Calculated properties

ferberite (FeWO$_4$) | RPBE | calculated band gap: 0.51 eV